Computed values

| Formula | Space group | System | Method | Computed energy band gap [eV] |
|---|---|---|---|---|
| SrMg5Ge3 | No. 176 | - | r²SCAN | 0.00 |
| BaY2MnHPO2F2 | No. 160 | - | HSE | 2.55 |
| MoMnC | No. 14 | - | GGA-PBEsol | 0.00 |
| Cs2Ga2(O2)(PO4)2 | No. 2 | - | r2SCAN+U | 4.03 |
| MgMo2O7 | No. 148 | - | HSE | 5.42 |
| PbRuTeO6 | P-31c | - | r2SCAN+rVV10 | 0.54 |
| Heusler Ir2MnAl | No. 225 | - | r²SCAN | 0.00 |
| CsGa3Te8Cl12 | No. 6 | start: HSE06 | GW (G0W0 from HSE06) | 2.22 |